Simulation summary

According to PBE0@PBE, monoclinic Sn2CdZnO6 in #8 (-2.25% uniaxial strain along [001]) has a theoretical band gap of 3.21 eV.
At the PBE level, chalcopyrite GaCuS2 shows a theoretical band gap of 0.68 eV. As measured, it has a band gap of 2.44 eV (chalcopyrite).
At the PBEsol level, monoclinic NiFeB2 in #11 (-0.75% uniaxial strain along [100]) shows a theoretical band gap of 0.00 eV.
At the PBE level, rhombohedral ScGdTe2 in #166 shows a theoretical band gap of 0.00 eV.
According to PBE0, orthorhombic Al4P2BiSb in #25 (+2.4% uniaxial strain along [010]) has a theoretical band gap of 1.43 eV.
At the mBJ level, 15R-SiC (+1.5% biaxial strain in the (0001) plane) shows a theoretical band gap of 2.83 eV. When unstrained SiC (15R, R3m) is measured, the band gap is 3.0 eV (indirect).
At the r2SCAN+rVV10 level, tetragonal SnPbO2 in #99 shows a theoretical band gap of 0.89 eV.
At the PBEsol level, tetragonal GeSn5N8 in #82 shows a theoretical band gap of 0.26 eV.
According to PBE0@PBE, orthorhombic ZnMg3O4 in #25 has a theoretical band gap of 4.40 eV.
At the r²SCAN level, tetragonal AuAgF4 in #140 (+2% biaxial strain in the (001) plane, other dimensions held) shows a theoretical band gap of 1.17 eV.
At the rev-vdW-DF2 level, HfTiNb2Si4 in Pm (-1.5% biaxial strain in the (100) plane) shows a theoretical band gap of 0.00 eV.
At the rev-vdW-DF2 level, GeSi3C3Sn in P3m1 (at 1.5 GPa) shows a theoretical band gap of 0.00 eV.